First-principles data

Formula	Space group	Theory	Remark	Formation energy per atom [eV per atom]
Ni1 W1	P4/mmm, #123	PBEsol	-	0.1
Cu5 Ni2	C2/m, #12	PBE	doubtful: it includes the strain energy of another functional's geometry	0.0
Al3 As2 In1 P2	Pm, #6	PW91	doubtful: it includes the strain energy of another functional's geometry	-0.5
AlGaAs2	P-4m2	PET-OMAD-S (machine-learned potential)	-	-0.4